1. TiTc4Al in Cmmm, No. 65: r2SCAN reflectance (450 nm) 64 %, reflectance (550 nm) 59 %, reflectance (633 nm) 59 %, reflectance (650 nm) 59 %